formula	case	theory	remark	band position (harmonic approximation) [cm⁻¹]
Q³ α-cristobalite SiO2(101) surface (4.9 SiOH nm⁻²)	band of the bend of OH bonded to B (mixed with the B-O stretch of OH bonded to B; the 2nd highest in wavenumber of 3 such; one mode per cell) at the reacting site before the step B-O-H* + Hf(NMe2)4 → B-O-Hf(NMe2)3* + HNMe2 (earlier: BCl3 binds at O-H and loses Cl as HCl, then H2O replaces the grafted group's Cl with OH, releasing HCl (twice)), simulation cell of 1.6 nm²	rev-vdW-DF2	such values missed their lab check in r2SCAN+rVV10	1017